DFT results

Hf2InSb3 (hafnium indium antimonide) in P-4m2; r2SCAN meta-GGA; volume-normalised absorption cross-section of a small spherical particle in water over 400–700 nm 8.8 μm²/μm³; volume-normalised absorption cross-section of a small spherical particle in water over 700–1350 nm 6.4 μm²/μm³